{"compound": "ThCr2Si2-type Ir2YSi2", "system": "neutral Si-on-Ir antisite, simulation box of 25 atoms", "method": "r²SCAN+rVV10", "D(E) averaged from about 0.4 eV below to about 0.4 eV above E_F [states/eV per atom]": 0.321}
{"compound": "OsFeNi6", "space_group": "C2/m", "system": "neutral Ni vacancy (next to 2 Fe, 8 Ni and 2 Os), 32-atom cell", "method": "PBE", "D(E) averaged from about 0.4 eV below to about 0.4 eV above E_F [states/eV per atom]": 1.243, "spin polarisation in the vicinity of the Fermi level [%]": -14.50, "net spin magnetic moment per cell [μB]": 19.21, "maximum spin magnetic moment on a single atom [μB]": 2.973}
{"compound": "RuCuAl4", "space_group": "P4/mmm", "system": "neutral Al vacancy, 24-atom cell", "method": "AM05", "D(E) averaged from about 0.4 eV below to about 0.4 eV above E_F [states/eV per atom]": 0.367}
{"compound": "trigonal In3NPAs", "space_group": "P3m1, trigonal", "system": "C-on-N substitution, sublattice concentration 1/4", "method": "rSCAN", "D(E) averaged from about 0.4 eV below to about 0.4 eV above E_F [states/eV per atom]": 0.138}
{"compound": "cubic ordered Sn0.625Ge0.375", "space_group": "P-43m, cubic", "system": "P-on-Ge substitution, sublattice concentration 1/12", "method": "PBE", "D(E) averaged from about 0.4 eV below to about 0.4 eV above E_F [states/eV per atom]": 0.132}
{"compound": "orthorhombic ordered Sn0.5Si1.5GeC", "space_group": "Pmm2, orthorhombic", "system": "Bi-on-Ge substitution (2-fold site), (001) biaxial strain ε_∥ = +3% (ordered-cell indexing), 25% Bi", "method": "LDA", "D(E) averaged from about 0.4 eV below to about 0.4 eV above E_F [states/eV per atom]": 0.216}
{"compound": "cubic Si4Ge3C", "space_group": "P-43m, cubic", "method": "PBEsol", "D(E) averaged from about 0.4 eV below to about 0.4 eV above E_F [states/eV per atom]": 0.092}
{"compound": "orthorhombic CoFeB", "space_group": "Ima2, orthorhombic", "system": "biaxially strained by +1.5% in the (001) plane (tetragonal {100})", "method": "r2SCAN", "D(E) averaged from about 0.4 eV below to about 0.4 eV above E_F [states/eV per atom]": 0.519, "spin polarisation in the vicinity of the Fermi level [%]": -52.15, "maximum spin magnetic moment on a single atom [μB]": 2.456}
{"compound": "monoclinic Cu2NiCo5", "space_group": "P2/m, monoclinic", "method": "PBEsol", "D(E) averaged from about 0.4 eV below to about 0.4 eV above E_F [states/eV per atom]": 0.989, "spin polarisation in the vicinity of the Fermi level [%]": -66.58, "maximum spin magnetic moment on a single atom [μB]": 1.719, "mixing enthalpy with respect to R-3m Ni3Cu and R-3m Co3Cu [meV atom⁻¹]": 11.11}
{"compound": "hexagonal WNbS4", "space_group": "P-6m2, hexagonal", "system": "neutral O interstitial, simulation box of 24 atoms", "method": "PBE", "D(E) averaged from about 0.4 eV below to about 0.4 eV above E_F [states/eV per atom]": 0.293}
{"compound": "Cu6SeS5", "space_group": "P3m1", "method": "LDA", "D(E) averaged from about 0.4 eV below to about 0.4 eV above E_F [states/eV per atom]": 0.311}
{"compound": "trigonal NbSi3C4", "space_group": "P3m1, trigonal", "system": "N-on-C substitution (site 2 of 4), sublattice concentration 1/16", "method": "PBE", "D(E) averaged from about 0.4 eV below to about 0.4 eV above E_F [states/eV per atom]": 0.268}
{"compound": "hexagonal WN(10-10)", "space_group": "P6_3mc, hexagonal", "system": "film 10.1 angstroms in thickness", "method": "PBE", "D(E) averaged from about 0.4 eV below to about 0.4 eV above E_F [states/eV per atom]": 0.617}
{"compound": "orthorhombic ordered TiSi0.5Ge0.5", "space_group": "Pmmm, orthorhombic", "system": "neutral Ge-site vacancy, simulation box of 32 atoms", "method": "PBE", "D(E) averaged from about 0.4 eV below to about 0.4 eV above E_F [states/eV per atom]": 0.751}
{"compound": "C15 V2Hf", "space_group": "Fd-3m, cubic", "system": "Sc-on-Hf substitution, sublattice concentration 1/8", "method": "PBEsol", "remark": "doubtful", "D(E) averaged from about 0.4 eV below to about 0.4 eV above E_F [states/eV per atom]": 1.804}
{"compound": "TaWSSe3", "space_group": "P3m1", "system": "Sb substituting for Ta, 1 in 4", "method": "LDA", "D(E) averaged from about 0.4 eV below to about 0.4 eV above E_F [states/eV per atom]": 0.268}